Calculated properties

* rhombohedral VWHf2C4 [R-3m, rhombohedral]: DFT (r2SCAN) electronic DOS in a window of about ±0.2 eV centered on the Fermi energy 0.357 states/eV per atom
* trigonal HfMo2Se8 [P-3m1, trigonal]: rVV10 mean atomic volume 29 Å³ per atom
* rhombohedral Pb3Be4S3Te4 [R3m, rhombohedral], on the lattice of Hg3Be4S3Te4: DFT (PBEsol) computed energy gap 0.0 eV
* hexagonal Hf4InC2Sb [P-6m2, hexagonal], at 7.5 GPa: DFT (r2SCAN) a 3.301 Å, lattice parameter c 14.08 Å, mass density 12.18 g/cm3, mean distance to the closest neighbouring atom 2.440 Å, shortest center-to-vertex distance in the Sb coordination polyhedron 2.939 Å, first-shell Sb bond distance (max.) 3.301 Å